| Formula | Space group | Method | ΔE_mix vs. F-43m InP and F-43m GaP [meV atom⁻¹] |
|---|---|---|---|
| In3GaP4 | P-43m | DFT (LDA) | 12.86 |
| CuAu-ordered InGaP2 | - | GFN1-xTB (tight binding) | -126.9 |